Q: What does r²SCAN give for O on Se's site next to O on Se's site in 2H-WSe2 (P63/mmc) (2H polytype, at the measured lattice, charge 0) (remark: such values missed their lab check, which had only other elements)?
A: The mean initial-state W 4f binding energy shift of 3 atoms at 1.7 Å from the defect centre, relative to the pristine crystal is 0.53 eV, the mean initial-state Se 3d binding energy shift of 11 atoms at 3.6 Å from the defect centre, relative to the pristine crystal is 0.03 eV, the mean initial-state W 4f binding energy shift of 3 atoms at 3.8 Å from the defect centre, relative to the pristine crystal is 0.05 eV and the W 4f initial-state CLS (binding-energy scale, perfect-crystal reference) of one atom at a distance of 5.0 Å from the defect centre is 0.04 eV.

Q: What does HSE06+D3(BJ)//r2SCAN+rVV10 give for a 6-atom Ru cluster on the bare MgO(100) surface (adsorbed without reacting with the surface) (remark: the same calculation in r2SCAN+rVV10 missed its lab check; the program warned about an electronic state; the flat form isn't level)?
A: The energy of the heaped or upright form less the flat-lying form is -1.85 eV.

Q: What does r2SCAN-D4/SMD//B3LYP-D4 give for the aqueous oxidation of the Ge-Ge bond of GeH(SiH3)2-GeH3 (a cluster model of SiGe) by H2O2 (3 further explicit waters, etchant at 1 mol/L, one-step oxidation) (remark: this method missed its lab check)?
A: The G(reactant complex) − G(separated reactants) at 25 °C is 29.2 kJ/mol, the Gibbs energy of the transition state relative to the separated reactants (2 Ge-O bonds form, Ge-Ge breaks, O-O breaks and 4 H transfers, 25 °C) is 115.7 kJ/mol and the ΔG of the product complex vs. separated reactants (25 °C) is -310.6 kJ/mol.

Task: estimate the r2SCAN+rVV10 result for the etch step (*Si)GeCl3 → *SiCl + GeCl2(g) (GeCl2 leaving; once the site has reacted with 2 HCl) on dimerized Si<sub>0.5</sub>Ge<sub>0.5</sub>(100)-(2×1) with all dimer atoms singly capped by chlorine (Ge site with initial bond lengths Ge–Cl 2.15, 2.16, 2.16 Å and Ge–Si 2.45 Å, 2.16 and 2.45 Å bonds cleaved, 1.22 nm² cell) (remark: includes the strain of a crowded layer; its k-points omit Γ, so the gap may be too wide; may include the relief of strain in an etched pit; one random arrangement of the alloy).
Answer: vacuum-aligned highest occupied level of the product slab, free of gaseous products -6.29 eV and E<sub>LUMO</sub> − E<sub>vac</sub> of the slab (after the step, any gaseous product desorbed) -4.62 eV

Task: estimate the r2SCAN+rVV10 result for (P, N) co-doped anatase TiO<sub>2</sub> (2 P_Ti + 2 N_O in 8 f.u.) (lowest-energy configuration found, zero stress) (remark: this method missed its lab check; the rutile cell is partly reconstructed; these methods wrongly put other TiO2 phases below rutile).
Answer: ΔE<sub>tot</sub> w.r.t. the rutile-type phase -65.6 meV per formula unit

Task: estimate the B2GP-PLYP-D3(BJ)//ωB97X-D3(BJ) result for the gas-phase dissociative ionization e⁻ + SnMe2Cl2 → SnMeCl2 + CH3⁺ + 2 e⁻ (remark: not checked against measurements).
Answer: thermodynamic threshold energy at 0 K 12.62 eV

Q: What does ωB97M-V/SMD//B3LYP-D4 give for the third transition state in the aqueous cleavage of the Si-N bond of Si(SiH3)(NH2)2-NHSiH3 (a cluster model of silicon-rich nitride) by water (3 further explicit waters, in pure water, associative path; at this point: H transfer)?
A: The WBI of the Si–N bond to the leaving group is 0.39, the net atomic charge of the silicon centre from intrinsic atomic orbitals is 1.39 e and the IAO-derived partial atomic charge on the N being displaced is -0.95 e.

Q: What does PBEsol ΔSCF on r2SCAN+rVV10 geometries give for a C atom (bonded to H, N and 2 C; one of 2 alike) of intact adsorbed SiH3(NiPr2) on am-HfO<sub>2</sub> with a surface OH concentration of 6.7 per nm² (adsorbed at an areal density of 0.84/nm²) (remark: its lab check passed, but had no case like this; one small patch, and a learned potential made the glass)?
A: The binding energy E<sub>b</sub> of the carbon 1s level with respect to the vacuum level of the surface without adsorbates (calibrated to one measured line) is 290.53 eV.

Q: What does HSE06 on r2SCAN geometries give for a Zn atom (bonded to 4 O at 1.85 to 2.03 Å) in underdense amorphous InGaZnO<sub>4</sub> of density 4.75 g/cm³ (defect-free quenched configuration #7) (remark: such values missed their lab check; a learned potential made the glass)?
A: The ⁶⁷Zn NMR quadrupolar coupling parameter C_Q is -30.3 MHz.

Q: What does rev-vdW-DF2 give for the reaction SiCl* → Cl* + Si* on Rh(211)?
A: The d(Si–Cl) at the transition state for the bond being cleaved is 2.81 Å, the ν<sub>imag</sub> of the transition state (magnitude, slab frozen) is 124 cm⁻¹, the transition-state net Bader charge of the adsorbate is 0.37 e and the ZPE correction to E<sub>a</sub>,fwd is -0.02 eV.

Q: What does PBEsol on r2SCAN geometries give for Cu in solid solution in hexagonal VN (P-6m2) (chemical-potential range limited by precipitation of the pure elements or by vacancies forming spontaneously, without other compounds as competing phases) (remark: not checked against measurements)?
A: The equilibrium activation energy for diffusion by the interstitial mechanism, relative to its most stable site (V-rich limit) is 7.11 eV and the equilibrium activation energy for diffusion by the interstitial mechanism, relative to its most stable site (N-rich limit) is 9.87 eV.

Task: estimate the scalar-relativistic ωB97M-V result for an isolated pair of neutral Sr and La atoms (lowest electronic state found, spin-unrestricted) (remark: unlike r2SCAN's).
Answer: N↑ − N↓ at 1.5 Å separation 3, N↑ − N↓ at 2.2 Å separation 1, N↑ − N↓ at 2.4 Å separation 1 and N↑ − N↓ at 2.6 Å separation 1

Task: estimate the HSE06-D3(BJ)//r2SCAN+rVV10 result for the reaction GaCl(g) → GaCl* (adsorption of a growth species) on clean GaAs(001)-c(4×4)β (1.28 nm² cell) (remark: not checked against measurements; includes a rearrangement of the surface).
Answer: adsorption energy E<sub>ads</sub> (negative if bound) -1.32 eV

Q: What does vdW-DF2 give for 4-hydroxypent-3-en-2-one (acetylacetone enol) adsorbed on the bare TiN (100) facet (adsorbed as the whole molecule, 0.86 per square nanometre)?
A: The minimum O-Ti distance between adsorbate O and surface Ti is 1.99 Å.

Task: estimate the r2SCAN+rVV10//rev-vdW-DF2 result for dissociation of adsorbed SiCl<sub>3</sub>N(CH<sub>3</sub>)<sub>2</sub> into SiCl<sub>2</sub>N(CH<sub>3</sub>)<sub>2</sub>* and Cl* on Si-terminated TaSi<sub>2</sub>(10-12) (remark: the same calculation in rev-vdW-DF2 missed its lab check).
Answer: energy barrier for the surface reaction from the adsorbed initial state 0.56 eV and TS energy vs. gas-phase reactant -0.19 eV

Task: estimate the HSE06 on r2SCAN geometries result for an O atom (neighbours Ga at 1.82 Å (which has 4 O), Zn at 1.95 Å (4 O), Zn at 1.99 Å (4 O); 2.77 Å from the defect) at an O vacancy (charge +2; the missing O was bonded to 1 In, 2 Ga and 1 Zn; nearest metals Zn at 2.3 Å, In at 2.6 Å, Ga at 2.8 Å, Ga at 2.9 Å and Ga at 3.1 Å) in amorphous InGaZnO_x (In/Ga/Zn molar ratio 1/3/6) (remark: such values missed their lab check; a learned potential made the glass; the sign means little, as η is near 1).
Answer: ¹⁷O quadrupolar coupling constant C_Q -3.53 MHz and quadrupolar asymmetry parameter η<sub>Q</sub> 0.95